Calculated properties

| compound | case | method | remark | migration energy for exchange with a neighbouring Ta vacancy [eV] |
|---|---|---|---|---|
| Pt_Ta in a-Ta50N32O18 | mean over sites | RPBE on r²SCAN geometries | not checked against measurements; a learned potential made the glass; other atoms move most in some hops; sites were chosen for an easy hop of the host's atom | 2.75 |
| Zn_Ta in a-Ta50C25N25 | mean over sites | r²SCAN | not checked against measurements; a learned potential made the glass; only 2 sites gave a value; sites were chosen for an easy hop of the host's atom | 0.15 |